Simulation summary

formula & symmetry & functional & remark & formation energy referenced to the Pm$\bar{3}$m phases of K$_3$AuO and Rb$_3$AuO [meV/atom] \\
\hline
tetragonal AuK$_2$RbO & P4/mmm, no. 123 & DFT (PBE) & doubtful: it includes the strain energy of another functional's geometry & 2.084 \\